Simulation summary

| Crystal | Space group | System | Method | Remark | Result |
|---|---|---|---|---|---|
| amorphous In-Ga-Zn-O (In:Ga:Zn = 4:1:1) | - | O atom (bonded to 3 In and 1 Zn; 2.61 Å from the defect) at an O vacancy holding one H (charge +1; as H on metal; the missing O was bonded to 3 In; nearest metals In at 2.1 Å, In at 2.3 Å, In at 2.5 Å, In at 3.1 Å and In at 3.2 Å) | LAK on r2SCAN geometries | such values missed their lab check; a learned potential made the glass | oxygen-17 quadrupolar coupling C_Q 1.71 MHz |
| monoclinic ZrO₂, space group P21/c, with Ge on 6.25% and Ti on 6.25% of cation sites | - | fully relaxed Zr₂₈Ge₂Ti₂O₆₄ supercell, one special quasi-random structure | HSE06 on r2SCAN+rVV10 geometries | not checked against measurements; the polar phase is strongly distorted | highest occupied level relative to that of the polar Pca2_1 phase, aligned at the anions 0.11 eV; conduction band minimum relative to that of the polar Pca21 phase (aligned at the anions) -0.03 eV |
| ZrSSe (S-Zr-Se from the bottom) on HfSe₂ bilayer as its top layer slides from the AbC AcB into the AbC BaC stacking | - | site letters run upward, cations lowercase and anions uppercase, layers constrained to equal in-plane lattice constants | r2SCAN+rVV10 | not checked against measurements | lattice parameter 3.741 Å; ε_biax(HfSe₂ layer) -0.20 %; equibiaxial strain of the ZrSSe layer, stacked S-Zr-Se from the bottom 0.21 %; magnitude of the electrostatic potential step across a lone ZrSSe layer on this lattice 0.076 V; Δ(V_vac,top − V_vac,bottom) -65.8 mV; switchable 2D polarisation (half the magnitude of the change in vertical dipole per unit area) 0.291 pC/m |
| amorphous In-Ga-Zn-O (In:Ga:Zn = 1:4:1) | - | 14 O atoms (those within 4 Å of the defect) at an O vacancy (charge 0; the missing O was bonded to 1 In and 2 Ga; nearest metals Ga at 1.8 Å, In at 1.8 Å, Ga at 2.6 Å, Ga at 3.3 Å and Ga at 3.3 Å) | DFT-r2SCAN | not checked against measurements; a learned potential made the glass | mean initial-state O 1s core-level shift (CLS) in binding energy vs. the same atoms without the defect 0.03 eV |
| O-deficient site (V_O) with added N close to the a-ZrO₂/a-Al₂O₃ interface | - | 0.1 Å into the a-Al₂O₃ from interface 1 | DFT-HSE06 | one site in one model | net spin moment of the cell at charge 0 1 Bohr magnetons; shortest bond distance from the N atom, to a neighbouring Al, charge state 0 1.862 Å; partial charge of the nitrogen atom from intrinsic atomic orbitals, charge state 0 -0.75 e; maximum on-site spin moment from Hirshfeld partitioning, on N, charge state 0 0.75 Bohr magnetons |
| H-terminated Ge(100)-(2×1), one H per dimer atom | - | etch step (*Ge)GeBr3 + Br(g) → *Ge• + GeBr4(g) (Br• breaking the last Ge-Ge back bond; once the site has reacted with 2 HBr), A = 1.28 nm² per surface cell | RPBE//r2SCAN+rVV10 | r2SCAN+rVV10 missed its lab check on barriers; a barrierless path may exist; a structure isn't fully relaxed; its electronic state is in doubt; semilocal DFT tends to lower or remove radicals' barriers | maximum energy climb along the path through desorption, from any state to a later one 0.14 eV |
| N_2O≡Si• dangling bond with added H, near the Si₂N₂O/Si(001) interface | - | 3.4 Å into the a-Si₂N₂O from interface 2 | DFT-HSE06 | one site in one model; shallow levels aren't counted; a lower structure may be missing; a form with H as a separate proton is probably lower | Fermi-level-independent charge state within the band gap of Si 0.00 e |
| S-covered Ru(101̄0) at a coverage of 2.2 S atoms/nm², starting from the clean surface | - | A = 0.92 nm² per surface cell | r2SCAN+rVV10 | r2SCAN+rVV10's magnetism here may be an artefact; this method missed its lab check on level shifts | φ 4.87 eV; work-function difference, modified minus unmodified surface 0.01 eV |
| clean Ta(110) surface | - | Si atom (in C6H18N3Si; bonded to 3 N, and to Ta of the surface) of reacted SiH(NMe2)3 (split into C6H18N3Si (on Ta) and H (on Ta)), surface coverage 0.81 nm⁻² | r2SCAN ΔSCF on r2SCAN+rVV10 geometries | its lab check passed, but had no case like this; other products may be lower | binding energy of the Si 2p3/2 photoemission line (zero at the Fermi level, calibrated using one measured line) 100.67 eV |
| α-cristobalite SiO₂(101) surface with 4.9 single silanol groups per nm² | - | band of the C-H stretch of CH bonded to two C and Ru (5 modes per cell) at the reacting site after the step O-H* + RuCpEt(CO)2 → O-Ru(C5H5)(CO)2* + C2H6, A_cell = 1.6 nm² | r2SCAN+rVV10 | the product may have lower forms | average length of the bonds undergoing the stretching vibration 1.080 Å; Cartesian force constant of the bonded pair projected onto the bond axis 34.3 eV/Å² |
| elementary step SiCl₃CH₃* → SiCl₂CH₃* + Cl* at the Co/Si-terminated (110) surface of CoSi₂ | - | - | harmonic transition-state theory on RPBE//rev-vdW-DF2 | - | common logarithm of the rate constant of the back reaction in s⁻¹ per site, at 300 °C and unit coverages 0.3; log10 of the reaction probability per incident gas molecule at 300 °C -15.8 |
| bare m-ZrO₂(1̄11) surface | - | surface O atom (bonded to 2 Zr, and to Co of the adsorbate; level with the adsorbate-free surface's top heavy atom) beside reacted dicobalt hexacarbonyl tert-butylacetylene (rearranged), surface coverage 0.75 nm⁻² | r2SCAN+rVV10 | other products may be lower | smallest bonded O–Zr distance 2.06 Å; maximum O–Zr bond length 2.08 Å; O–Co(ads) bond length 1.95 Å |
| bare diamond(100), with symmetric dimers (2×1) | - | recoil ejection of C from the surface, θ = 0° kick along the outward normal to the uppermost atom (C, 3 C-C bonds), 1.01 nm² cell, 0 K | r2SCAN molecular dynamics | not checked against measurements | estimated final outward KE of ejected C following a recoil of 13.01 eV 0.01 eV; estimated final outward KE of ejected C following a recoil of 15.77 eV 3.60 eV |
| NiCl on Ni-terminated δ-Ni₂Si(100) (b < a < c setting) with 7.6 CH₃ nm⁻² preadsorbed | - | lateral cell area: 1.05 nm² | rev-vdW-DF2 | this method missed its lab check on clean surfaces; the surface itself rearranges; the layer rearranges into a higher form than its reference, and a lower one may exist; the search may have missed a lower arrangement of the layer | formation energy referenced to solid Ni and gas-phase HCl and H₂ -0.28 eV; adsorption energy penalty vs. the clean surface (positive = weaker binding) 1.07 eV |
| Zr at the Σ11 (113)[1-10] symmetric tilt grain boundary in bcc Mo | - | most stable site, one solute atom per 0.99 nm² | DFT-r2SCAN | - | smallest Zr-Mo spacing around the Zr solute 2.77 Å; q_Bader of the Zr solute 1.46 e; μ_Hirshfeld(Zr solute) 0.00 Bohr magnetons; Voronoi volume V_V of solute Zr 20.7 Å3 |
| ZrN | Fm3̄m | pure shear stress on the (001) plane in the [100] direction | DFT-r2SCAN | - | effective elastic constant of the slowest sound wave at shear strain γ = 28% 21.8 GPa |
| zinc-blende CdTe | F-43m | Ti on Cd's site, net spin 1 μB at charge +1 and 2 μB at charge 0 | DD-r2SCAN | - | transition level ε(+1/0) measured from the VBM 0.80 eV; transition level ε(+1/0) measured down from the CBM 1.00 eV |
| h-BN | P6₃/mmc | magnesium–nitrogen complex (Mg_B–N_B), at the measured lattice, charge 0, spin 1/2, about C1 symmetry, nucleus: N with 3 B at 1.43 to 1.44 Å, 2.87 Å from the atom with the most spin | DFT-HSE06 | - | a_iso(¹⁴N) 1.24 MHz; axial part b of the ¹⁴N hyperfine interaction (A∥ = a_iso + 2b) 1.82 MHz; ¹⁴N quadrupole coupling constant e²qQ/h -0.28 MHz; asymmetry of the EFG tensor 0.65; atomic spin population (Voronoi partitioning) 0.033 electrons; s-projected spin magnetization within the atom's PAW sphere 0.001 electrons |
| amorphous InGaO_x (In/Ga = 1/2) | - | O atom (bonded to 2 In and 2 Ga at 1.86 to 2.26 Å), pristine structure from quench run 4 | DFT-r2SCAN | such values missed their lab check; a learned potential made the glass | oxygen-17 quadrupolar coupling C_Q 3.09 MHz; asymmetry η_Q of the quadrupole coupling tensor 0.34 |
| bare Ni(111) surface | - | ordered monolayer of the alcohol C4H10O (R-OH → RO* + ½ H2, R = butyl), coverage 5.5 molecules nm⁻², 2 per surface cell | rev-vdW-DF2 | - | count of tail torsion angles in the gauche state 0 per cell; average number of bonds between adsorbate and surface, N_b 3 per molecule; average O(molecule)–Ni(surface) bond distance 1.98 Å |
| NiSi | Pnma | cadmium substituting for nickel, rich limits from the elemental reference phases or the onset of spontaneous vacancy formation, neglecting secondary compound phases | RPBE on r2SCAN geometries | not checked against measurements | solution energy of Cd under Ni-rich conditions, relative to bulk Cd 3.46 eV; solution energy of Cd under Si-rich conditions, relative to bulk Cd 2.54 eV |
| ZrCl₄/H(1 ML, fcc)/Co(0001) | - | non-dissociative adsorption, θ = 1.19 nm⁻² | r2SCAN+rVV10 | - | Bader net charge on the adsorbed molecule or its fragments -0.02 e; Δφ upon adsorption 0.04 eV; absolute Hirshfeld spin moment of the adsorbate 0.00 Bohr magnetons |
| manganese substituting for nickel at the Σ9 (221)[11̄0] symmetric tilt grain boundary in CsCl-type NiAl | - | most compressed Ni substitutional site, solute coverage 1/0.74 nm⁻² | DFT-r2SCAN | not checked against measurements | bulk-to-segregation-site energy difference for the solute, substitutional in bulk NiAl as reference (negative = exothermic segregation) -0.44 eV |
| CH₃CH₂I(ads) → CH₃CHI(ads) + H(ads) on Rh(111) at a Cl precoverage of 6.0 nm⁻² | - | lateral cell area: 1.01 nm² | r2SCAN+rVV10//rev-vdW-DF2 | the same calculation in rev-vdW-DF2 missed its lab check on clean surfaces' barriers; the slab's lower magnetic state isn't used; the clean surface's value is doubtful | change in transition-state energy from the clean surface, with both energies relative to the gas 1.04 eV |
| single Sn adatom on clean TiC(100) | - | - | transition-state theory on r2SCAN+rVV10 | this method missed its lab check on barriers; only a scale, as the barrier is under 3 kT | Γ_hop per path in the easiest direction at 25 °C 1.1e+11 s⁻¹; Γ_hop per path in the easiest direction at 100 °C 1.8e+11 s⁻¹; Γ_hop per path in the easiest direction at 250 °C 3.5e+11 s⁻¹; Γ_hop per path in the easiest direction at 400 °C 5e+11 s⁻¹ |
| zinc-blende GaAs | F-43m | Sn on Ga's site next to interstitial H, charge +1, spin 1/2, about C3v symmetry, nucleus: Ga with 4 As at 2.45 to 2.47 Å, 4.09 Å from the atom with the most spin, mean of 3 alike | DFT-HSE06 | this charge is never the stable one | atomic spin population (Voronoi partitioning) 0.018 electrons; s-projected spin magnetization within the atom's PAW sphere 0.002 electrons; integrated p spin density inside the atomic PAW sphere 0.011 electrons; integrated d spin density inside the atomic PAW sphere 0.004 electrons |
| amorphous InZnO_x (In/Zn = 5/1) | - | metal with a share of the trapped electrons at interstitial H (charge -1; with two electrons trapped on metals) | HSE06 ΔSCF on r2SCAN geometries | not checked against measurements; a learned potential made the glass; most sites may ionize in a larger cell; some sites aren't minima in HSE06; most sites include a lasting rearrangement of the glass; most sites are probably less stable than at charge +1 | dispersion (1 s.d.) of indium 3d core-level shifts among the 44 such sites occupied by indium 0.23 eV |
| one Ca atom on free-standing monolayer 1H-MoTe2 with two Te vacancies, one in each face and as close as they can be | - | where it lands | r2SCAN+rVV10 | this method missed its lab check | perpendicular distance from the mid-plane of the sheet 2.63 Å |
| SiH₃N(CH₃)₂* → SiH₂N(CH₃)₂* + H* on Co/Si-terminated CoSi(100) with 3.2 Me-amd per nm² | - | 1.56 nm² cell, Me-amd: N,N'-dimethylacetamidinate | r2SCAN+rVV10//rev-vdW-DF2 | the same calculation in rev-vdW-DF2 missed its lab check on clean surfaces' barriers; it may split as it lands; the layer has a lower arrangement that the search missed; the slab's lower magnetic state isn't used | barrier height from the adsorbed reactant to the transition state 0.27 eV |
| hydroxylated wurtzite ZnO(0001) surface with 5.6 OH per nm² in bridge sites | - | surface O atom (bonded to H and Zn; accepting an H bond from O; 0.7 Å above the adsorbate-free surface's top heavy atom) beside intact adsorbed H2S, surface coverage 0.92 nm⁻² | r2SCAN+rVV10 | the slab has an unscreened polarization field; at best metastable, as a reacted form is lower; a bond of the surface opens | O–H bond length 0.96 Å; O–Zn bond length 1.92 Å; hydrogen-bond distance to the H of the donor O–H group 1.84 Å |
| vacancy-compensated Ge-doped zinc-blende Zn₀.₆₇Mg₀.₃₃O (Ge on 4.17% and vacancies on 4.17% of cation sites) | - | fully relaxed Zn₂₈Mg₁₆Ge₂O₄₈ supercell, one special quasi-random structure | DFT (LDA) | not checked against measurements | unit-cell parameter a 4.507 Å |
| ordered In₀.₅Al₀.₅P | P4̄m2 | cobalt substituting for aluminum | DFT-r2SCAN | this charge state isn't settled | shortest Co–P bond length, q = 0 2.28 Å; Co dopant offset from the lattice site at q = 0 0.01 Å |